Simulation summary

NiCuRh8 (P4/mmm), external pressure of 4 GPa
functional: LDA
density of states within about 0.2 eV of the Fermi level: 1.370 states/eV per atom

CoTiSi (Pnma), -2.4% (001) biaxial strain, out-of-plane dimension fixed
functional: MGGAC
density of states within about 0.4 eV of the Fermi level: 0.683 states/eV per atom

MoSrS4 (I4_1/amd), +4.5% (001) biaxial strain
functional: vdW-DF-cx
hole mass (harmonic mean over directions): 2.071 m_e

L12 Pd3V, uudd state
functional: PBEsol
mean distance to the nearest neighbour: 2.713 Å

W2Ca3O7 (I4/mmm)
functional: r²SCAN+rVV10
density of states within about 0.4 eV of the Fermi level: 0.344 states/eV per atom

InAg2CuLa4 (R-3m)
functional: optB88-vdW
remark: doubtful: it includes the strain energy of another functional's geometry
formation energy: -0.28 eV/atom

InMn2WB4 (Pmmm)
functional: r2SCAN
net magnetic moment: 0.52 μB/atom

C20H28Br2O4 (P2_1/c), external pressure of 2 GPa
functional: HSE06+D3
longest distance from Br to its first shell of neighbours: 1.868 Å
change in volume: -11.98 %

copper niobate (CuNb2O6) (C2/m)
functional: PBEsol
remark: not the ground state
largest spin moment on one atom: 0.606 μB

SnV2O6 (P-31m), nonmagnetic calculation
functional: PBEsol
volume: 10.4 Å³/atom

AlFeMn2 (Fm-3m)
functional: PBEsol
remark: not the ground state
net magnetic moment: 1.72 μB/atom

AlRu5Nb2 (Pmmm), in the Nb2Ru5Co lattice
functional: LDA
density of states within about 0.2 eV of the Fermi level: 0.937 states/eV per atom